{"formula": "amorphous InGaZnO4 with a low mass density of 5.24 g cm⁻³", "case": "Zn atom (neighbours O at 1.87, 1.91 and 1.93 Å; nearest metal Ga at 3.16 Å; 2.49 Å from the defect) at interstitial H (charge 0; as H on metal; nearest metals Zn at 1.7 Å, In at 2.2 Å, Zn at 2.5 Å, Ga at 2.8 Å and In at 3.1 Å)", "xc": "LAK on r2SCAN geometries", "remark": "a learned potential made the glass; the structure isn't a minimum in HSE06; this form is never the stable one in HSE06", "s-projected atomic spin population (PAW sphere) [electrons]": -0.002, "l = 1 projected spin population in the atom's PAW augmentation sphere [electrons]": -0.002, "d-orbital spin population in the atom's PAW sphere [electrons]": 0.003}